Calculated properties

Formula	Space group	System	Theory	WF [eV]
IrNiSb<sub>2</sub>Sr	#129	(100) surface, 6.8 Å thick layer	HISS	3.88
SrAgIn	P-62m	(10-10) surface, 13.5 Å film	r2SCAN meta-GGA	2.58